Within LDA on r²SCAN+rVV10 geometries, a free-standing (110) film of 10 cation layers cut from rock salt (Fm-3m) AlN (2×2 cell, with 2 HF taken up on each face per 46 Å² cell) (remark: not checked against measurements; sensitive to the arrangement of H) is found to have an absolute vacuum-level difference between the two surfaces of 0.00 eV.